Computed values

Pb1 Se2 Te2 Zn3 in Cm / PBEsol / volume: 27.6 Å³ per atom
C6 Hf1 Ta5 in P-3m1, uniaxial [0001] strain of +1.2% / PBEsol / volume: 11.2 Å³ per atom
K1 Rb1 Se3 in Cmc21 / PBEsol / volume: 30.7 Å³ per atom
B1 C1 Ta4 in P4/mcc / PBEsol / volume: 13.1 Å³ per atom